Simulation summary

At the r2SCAN meta-GGA level, YUSi (P4/nmm) shows an E_form of -0.52 eV/atom.
At the r2SCAN meta-GGA level, AcThNi4 (P4/nmm) shows an E_form of -0.28 eV/atom.
According to r2SCAN meta-GGA, NdNi₂As₂ (#139) has an E_form of -0.86 eV/atom.
At the DFT (PBEsol) level, KTl3UO5 (P2/m) shows an E_form of -1.81 eV/atom.
According to r2SCAN meta-GGA, Ca₃Pt₂ (#148) has an E_form of -0.91 eV/atom.
At the r2SCAN+rVV10 level, CuBe₂AlTe₄ (#121) shows an E_form of -0.41 eV/atom.
At the r2SCAN meta-GGA level, CsNO₂ (#63) shows an E_form of -0.98 eV/atom. Experimentally, CsNO2 (Pm-3m) has a formation enthalpy of -85 kcal/mol, or -0.921 eV/atom (298 K).
At the DFT (PBE) level, BaLaIr₄Sn₄ (#99) shows an E_form of -0.49 eV/atom.
According to r2SCAN meta-GGA, Ac₂BrF₅ (#164) has an E_form of -4.22 eV/atom.
At the DFT (PBE) level, CeZr₂Mo₆ (#164) shows an E_form of -0.01 eV/atom.
According to r2SCAN meta-GGA, Tb₂ScNi₂ (#12) has an E_form of -0.33 eV/atom.
At the r2SCAN meta-GGA level, Nb₅B₈O₂ (#164) shows an E_form of -1.10 eV/atom.
At the DFT (PBE) level, CaAuBi (F-43m) shows an E_form of -0.74 eV/atom.
At the r2SCAN+U level, BiMn₂O₆ (#162) shows an E_form of -1.65 eV/atom.
At the r2SCAN meta-GGA level, Li₂BaSiSe₄ (#121) shows an E_form of -1.43 eV/atom.
According to DFT-LDA, CoSn₁₇Se₃₅F (#8) has an E_form of -0.37 eV/atom.